Compound  Case  Functional  Remark  Result
amorphous Y2Si2O7  one triplet O2 molecule, at one cell's lowest site, centred 2.59 Å from the nearest atom of the undisturbed glass, closest contact O to O 2.69 Å, at rest  r2SCAN+rVV10  a learned potential made the glass; the search can miss sites where the gas takes an electron or reacts  highest harmonic normal-mode frequency of the gas species with the glass network fixed 1600 cm⁻¹; guest harm. vib. freq. (2nd highest, glass fixed) 200 cm⁻¹; 3rd highest harmonic frequency of the guest (host atoms fixed) 150 cm⁻¹; guest harm. vib. freq. (4th highest, glass fixed) 150 cm⁻¹; guest harm. vib. freq. (5th highest, glass fixed) 140 cm⁻¹; guest harm. vib. freq. (6th highest, glass fixed) 80 cm⁻¹
a-Si:H with 10 at.% H (H12Si108 model)  one Xe atom, at one cell's bottleneck, in a ring of 16 Si atoms, centred 1.33 Å from the nearest atom of the undisturbed glass, closest contact Xe to H 2.43 Å, at the transition state  r2SCAN+rVV10  a learned potential made the glass  highest harmonic normal-mode frequency of the gas species with the glass network fixed 140 cm⁻¹; guest harm. vib. freq. (2nd highest, glass fixed) 100 cm⁻¹
amorphous Al3O3N  one Ne atom, at one cell's bottleneck, in a ring of 5 Al, 1 N and 4 O atoms, centred 1.07 Å from the nearest atom of the undisturbed glass, closest contact Ne to Al 2.10 Å, at the transition state  r2SCAN+rVV10  a learned potential made the glass; bonds of the glass change  highest harmonic normal-mode frequency of the gas species with the glass network fixed 430 cm⁻¹; guest harm. vib. freq. (2nd highest, glass fixed) 280 cm⁻¹
MgAl2O4 (amorphous)  one Ar atom, at one cell's bottleneck, in a ring of 3 Al, 3 Mg and 6 O atoms, centred 1.5 Å from the nearest atom of the undisturbed glass, closest contact Ar to Mg 2.57 Å, at the transition state  r2SCAN+rVV10  a learned potential made the glass; bonds of the glass change  highest harmonic normal-mode frequency of the gas species with the glass network fixed 230 cm⁻¹; guest harm. vib. freq. (2nd highest, glass fixed) 180 cm⁻¹
GeO2 (amorphous)  one HF molecule, guest stationary in the most stable position of one cell, its centre 2.63 Å from the nearest atom of the empty glass, nearest guest–host pair H–O at 1.72 Å  r2SCAN+rVV10  a learned potential made the glass  highest harmonic normal-mode frequency of the gas species with the glass network fixed 3280 cm⁻¹; guest harm. vib. freq. (2nd highest, glass fixed) 730 cm⁻¹; 3rd highest harmonic frequency of the guest (host atoms fixed) 640 cm⁻¹; guest harm. vib. freq. (4th highest, glass fixed) 220 cm⁻¹; guest harm. vib. freq. (5th highest, glass fixed) 160 cm⁻¹; guest harm. vib. freq. (6th highest, glass fixed) 110 cm⁻¹
amorphous ZrSiO4  one Ne atom, at one cell's lowest site, centred 2.48 Å from the nearest atom of the undisturbed glass, closest contact Ne to O 2.60 Å, at rest  r2SCAN+rVV10  a learned potential made the glass  highest harmonic normal-mode frequency of the gas species with the glass network fixed 200 cm⁻¹; guest harm. vib. freq. (2nd highest, glass fixed) 70 cm⁻¹; 3rd highest harmonic frequency of the guest (host atoms fixed) 30 cm⁻¹
amorphous As2Se3  one NO molecule, at one cell's lowest site, centred 2.9 Å from the nearest atom of the undisturbed glass, closest contact N to Se 2.86 Å, at rest  r2SCAN+rVV10  a learned potential made the glass; the search can miss sites where the gas takes an electron or reacts  highest harmonic normal-mode frequency of the gas species with the glass network fixed 1820 cm⁻¹; guest harm. vib. freq. (2nd highest, glass fixed) 200 cm⁻¹; 3rd highest harmonic frequency of the guest (host atoms fixed) 110 cm⁻¹; guest harm. vib. freq. (4th highest, glass fixed) 100 cm⁻¹; guest harm. vib. freq. (5th highest, glass fixed) 80 cm⁻¹; guest harm. vib. freq. (6th highest, glass fixed) 60 cm⁻¹
borosilicate glass with four B to 15 Si (modelled as Si30B8O72)  one H2O molecule, at one cell's lowest site, centred 2.14 Å from the nearest atom of the undisturbed glass, closest contact O to B 1.79 Å, at rest  r2SCAN+rVV10  the glass is a bond-switching model  highest harmonic normal-mode frequency of the gas species with the glass network fixed 3760 cm⁻¹; guest harm. vib. freq. (2nd highest, glass fixed) 3670 cm⁻¹; 3rd highest harmonic frequency of the guest (host atoms fixed) 1570 cm⁻¹; guest harm. vib. freq. (4th highest, glass fixed) 720 cm⁻¹; guest harm. vib. freq. (5th highest, glass fixed) 620 cm⁻¹; guest harm. vib. freq. (6th highest, glass fixed) 320 cm⁻¹